Simulation summary

Crystal  System  Theory  Remark  Result
Ge-H scission by F⁻(aq) (SiGe model cluster: Ge(SiH$_3$)F$_2$-H)  extra explicit waters: 3, etchant: 1 M, mechanism: associative  LC-ωPBE-D3(BJ)/SMD//B3LYP-D4  this method missed its lab check; no saddle was found, so a constrained structure stands in for it; in ωB97M-V/SMD it lies below a neighboring minimum, so is no barrier from that side  free energy of the Ge–F bond-forming transition state TS1 relative to the isolated reactants at 25 °C 33.6 kJ mol⁻¹
the aqueous cleavage of the Si-O bond of Si(OH)3-OSiH3 (a cluster model of SiO2) by H2SO4  3 further explicit waters, etchant at 1 mol/L, its parts already together, associative path  PBE0-D3(BJ)/SMD//B3LYP-D4  this method missed its lab check; in ωB97M-V/SMD it lies below a neighboring minimum, so is no barrier from that side  free energy of TS1 with respect to the isolated reactants at 25 °C (Si–O formation with 2 H transfers) 59.3 kJ mol⁻¹
HF-mediated Si–O bond hydrolysis in Si(OH)$_2$F–OSi(OH)$_3$ (SiO$_2$ cluster model) in water  extra explicit waters: 3, etchant: 1 M, mechanism: associative  LC-ωPBE-D3(BJ)/SMD//B3LYP-D4  this method missed its lab check; in ωB97M-V/SMD it lies below a neighboring minimum, so is no barrier from that side  free energy of the Si–O bond-forming transition state TS1 relative to the isolated reactants at 25 °C 48.6 kJ mol⁻¹
SiON wet-etch step in which H$_3$PO$_4$ cleaves the Si-O bond of the model cluster Si(NH$_2$)(OH)$_2$-OSiH$_3$ in water  extra explicit waters: 3, etchant: 1 M, mechanism: associative  LC-ωPBE-D3(BJ)/SMD//B3LYP-D4  this method missed its lab check; no saddle was found, so a constrained structure stands in for it  free energy of the Si–O bond-forming transition state TS1 relative to the isolated reactants at 25 °C 6.3 kJ mol⁻¹
the aqueous cleavage of the Ge-H bond of GeH2(GeH3)-H (a cluster model of germanium) by OH⁻  3 further explicit waters, etchant at 1 mol/L, direct path with no adduct  ωB97M-V/C-PCM//B3LYP-D4  this method missed its lab check; no saddle was found, so a constrained structure stands in for it  Gibbs energy of the first transition state relative to the separated reactants (Ge-O forms, Ge-H breaks and H transfer, 25 °C) 121.9 kJ/mol
the aqueous cleavage of the Ti-N bond of Ti(NH2)3-NHTi(NH2)3 (a cluster model of a nitrogen-rich nitride of Ti) by H2O2 (keeping its O-O bond)  3 further explicit waters, etchant at 1 mol/L, a path on which the metal first binds the new group  r2SCAN-D4/SMD//B3LYP-D4  this method missed its lab check; in ωB97M-V/SMD it lies below a neighboring minimum, so is no barrier from that side; includes the metal's uptake of water; the metal may hold too few waters; forms with a further bridge, which can be much lower, were left out  Gibbs energy of activation for TS1 measured from the separated reactants (Ti-O formation and H transfer, 25 °C) -368.3 kJ mol⁻¹
aqueous-phase silicon–oxygen bond scission by F⁻ in silicon oxynitride modeled as the SiF$_3$-OSi(NH$_2$)$_3$ cluster  extra explicit waters: 3, etchant: 1 M, mechanism: associative  PBE0-D3(BJ)/SMD//B3LYP-D4  this method missed its lab check; no saddle was found, so a constrained structure stands in for it; in ωB97M-V/SMD it lies below a neighboring minimum, so is no barrier from that side  free energy of the Si–F bond-forming transition state TS1 relative to the isolated reactants at 25 °C 31.6 kJ mol⁻¹
HF-assisted hydrolysis of the Si-Cl bond of SiH(SiH$_3$)$_2$-Cl (cluster model of halogen-etched Si) in water  extra explicit waters: 3, etchant: 1 M, mechanism: associative  r2SCAN-D4/SMD//B3LYP-D4  this method missed its lab check; no saddle was found, so a constrained structure stands in for it  free energy of the Si–O bond-forming transition state TS1 relative to the isolated reactants at 25 °C 37.6 kJ mol⁻¹